{"compound": "interstitial O atom in the vicinity of the a-Al2O3/a-In3GaZn2O8 interface", "system": "2.2 Å into the amorphous Al2O3 from interface 1, bonded to 1 Al + 1 In + 1 O at charge +2, bonded to 2 Al + 1 In at charge -2", "method": "r2SCAN", "remark": "one site in one model; the glass itself may hold the carrier; not converged with the cell's size; the same calculation in HSE06 missed its lab check", "thermodynamic charge-state transition energy (0/-1) measured from the valence band top of amorphous In3GaZn2O8 [eV]": 0.90}
{"compound": "O vacancy next to 2 substitutional N on 2 neighboring O sites, near the interface of amorphous HfO2 on amorphous In3GaZn2O8", "system": "0.5 Å into the amorphous In3GaZn2O8 from interface 1", "method": "HSE06", "remark": "one site in one model; one charge is only metastable; the glass itself may hold the carrier; involves a charge at which two N have bonded as N2 or its anion; the defect moves or rebonds away from this site; a nearby site is lower; a lower state of another sort isn't counted; this method missed its lab check", "thermodynamic charge-state transition energy (+5/+4) measured from the valence band top of amorphous In3GaZn2O8 [eV]": 3.23}